{"formula": "wurtzite aluminium nitride", "case": "+2.4% uniaxial strain along [0001]", "xc": "DFT-PBEsol", "total (electronic + ionic) dielectric constant": 8.7, "experimental value": "unstrained AlN (2H, P63mc): static permittivity 8.5"}
{"formula": "PdAu3Cu", "sg": "P3m1", "xc": "PET-OMat-S (machine-learned potential)", "elastic constant C11 [GPa]": 117.0, "elastic constant C12 [GPa]": 141.9, "elastic constant C13 [GPa]": 76.26, "elastic constant C33 [GPa]": 195.4, "elastic constant C44 [GPa]": -21.80}